Task: estimate the transition-state theory on r2SCAN+rVV10 (no better than guessing on published processes) result for the initial uptake of bis(cyclopentadienyl)dihydridomolybdenum after the inhibitor bis(dimethylamino)dimethylsilane (100 Pa; a full layer wherever it stays) on bare Mo(110) versus amorphous Si3N4 with 4.3 NH2 and 4.3 NH per nm² (precursor at 10 Pa) (remark: this method missed its lab check on sticking probabilities; first steps on ideal surfaces, not a film's selectivity; one patch of a glass that a learned potential made; the slab has a lower form; this approach missed its lab check on selectivity; uptake on Mo(110) is rough).
Answer: log10 of the uptake rate on Mo(110) over that on Si3N4 (150 °C) 8.8, log10 of the uptake rate on Mo(110) over that on Si3N4 (250 °C) 7.2 and log10 of the uptake rate on Mo(110) over that on Si3N4 (350 °C) 6.2